[PET-MAD-S 1.6 (machine-learned potential)] In2Ga3BSb6 (Pmm2): minimum optical phonon frequency ω_min at the Γ point (imaginary modes negative) = 32.22 1/cm
[DFT-HSE06] rhombohedral NaBiTi2O6 (R3): minimum optical phonon frequency ω_min at the Γ point (imaginary modes negative) = 80.38 1/cm
[DFT-r2SCAN] tetragonal BeZn3Te4 (I-42m): minimum optical phonon frequency ω_min at the Γ point (imaginary modes negative) = 63.95 1/cm, isotropic average of the lattice thermal conductivity tensor at 300 K = 14.81 W/m·K, κ_lat ⊥ c at 300 K = 15.23 W/m·K, phonon thermal conductivity along the c-axis at 300 K = 13.97 W/m·K, direction-averaged lattice contribution to the thermal conductivity at 300 K with every element isotopically pure = 15.51 W/m·K
[DFT-PBEsol] rhombohedral Al7P2As3Sb2 (R3m), ε_biax = +1.5% in the (10-10) plane: minimum optical phonon frequency ω_min at the Γ point (imaginary modes negative) = 35.10 1/cm
[rev-vdW-DF2] hexagonal BN (P-6m2), pressurized to 4.5 GPa: minimum optical phonon frequency ω_min at the Γ point (imaginary modes negative) = 74.79 1/cm
[HSE12s+SOC] orthorhombic Na2Ag2TiS4 (C222): minimum optical phonon frequency ω_min at the Γ point (imaginary modes negative) = -58.63 1/cm
[DFT-PBEsol] rhombohedral Rb2InBiI6 (R-3), ε_biax = -1.2% in the (11-20) plane: minimum optical phonon frequency ω_min at the Γ point (imaginary modes negative) = 20.28 1/cm
[DFT-PBEsol] Cd2SnPbGe2P2As2 (P1), +1.6% biaxial strain in the (100) plane, other dimensions held: minimum optical phonon frequency ω_min at the Γ point (imaginary modes negative) = 32.86 1/cm
[DFT-r2SCAN] SrPtSO6 (P312): minimum optical phonon frequency ω_min at the Γ point (imaginary modes negative) = 126.4 1/cm, ε∞ (isotropic average) = 4.279, directionally averaged long-wavelength refractive index = 2.069, Δn (ne − no) = -0.469
[DFT-r2SCAN] CdHfO3 (R-3), on the lattice of CaHfO3: minimum optical phonon frequency ω_min at the Γ point (imaginary modes negative) = 99.02 1/cm, ε∞ (isotropic average) = 4.298, directionally averaged long-wavelength refractive index = 2.073, Δn (ne − no) = -0.067
[PET-MAD-S 1.6 (machine-learned potential)] orthorhombic Zr3Ru (Immm): minimum optical phonon frequency ω_min at the Γ point (imaginary modes negative) = 104.2 1/cm
[DFT-r2SCAN] orthorhombic Mo2Ru2CoIrSi6 (Fmm2), shear strain of +1.2% between the [010] and [001] directions: minimum optical phonon frequency ω_min at the Γ point (imaginary modes negative) = 120.5 1/cm
[PET-OMAD-S (machine-learned potential)] orthorhombic ordered PtSe0.5S0.5 (Fmmm), uniaxial [100] strain of -2.25%, laterally clamped: minimum optical phonon frequency ω_min at the Γ point (imaginary modes negative) = 52.72 1/cm
[EAM (force field)] MgZrNi2 (Fm-3m), +1.5% shear strain between [001] and [110]: minimum optical phonon frequency ω_min at the Γ point (imaginary modes negative) = 163.9 1/cm
[HISS] tetragonal MnSb2 (I4/mcm): minimum optical phonon frequency ω_min at the Γ point (imaginary modes negative) = 16.98 1/cm
[PET-OMat-S (machine-learned potential)] rhombohedral Mg2Zn3S2Se3 (R3m): minimum optical phonon frequency ω_min at the Γ point (imaginary modes negative) = 34.02 1/cm
[DFT-HSE06] Cs2AuGaH6 (Cm) (remark: doubtful: it relaxed to a cell whose proportions differ from the given one's by over 8%): minimum optical phonon frequency ω_min at the Γ point (imaginary modes negative) = 31.46 1/cm
[DFT-PBEsol] tetragonal Ta3Cu2 (I4/mmm), at the lattice parameters of V3Cu2: minimum optical phonon frequency ω_min at the Γ point (imaginary modes negative) = 131.7 1/cm
[DFT-r2SCAN] LaPdSi (P-6m2), +1.2% uniaxial strain along [1-100]: minimum optical phonon frequency ω_min at the Γ point (imaginary modes negative) = 95.88 1/cm
[DFT-r2SCAN] AlB2-type ZrB2, ε_biax = +1% in the (10-10) plane: minimum optical phonon frequency ω_min at the Γ point (imaginary modes negative) = 436.8 1/cm
[MACE-MPA-0 (machine-learned potential)] LiIrS2 (R-3m): minimum optical phonon frequency ω_min at the Γ point (imaginary modes negative) = 98.79 1/cm
[DFT-HSE06] hexagonal RbBeP (P-6m2), at the lattice parameters of RbBeAs: minimum optical phonon frequency ω_min at the Γ point (imaginary modes negative) = 95.97 1/cm
[DFT-HSE06] orthorhombic Zr4RuCu (Cmmm), (100) plane strained biaxially by +1%, remaining dimensions unchanged: minimum optical phonon frequency ω_min at the Γ point (imaginary modes negative) = 103.9 1/cm
[PET-MAD-S 1.6 (machine-learned potential)] rhombohedral PbGeSi8 (R3m) (remark: metallic, and in good metals electrons carry most of the heat; the lattice part leaves out scattering by electrons, so may be too high): minimum optical phonon frequency ω_min at the Γ point (imaginary modes negative) = 42.70 1/cm, isotropic average of the lattice thermal conductivity tensor at 300 K = 28.80 W/m·K, κ_lat ⊥ c at 300 K = 39.47 W/m·K, phonon thermal conductivity along the c-axis at 300 K = 7.484 W/m·K, direction-averaged lattice contribution to the thermal conductivity at 300 K with every element isotopically pure = 31.24 W/m·K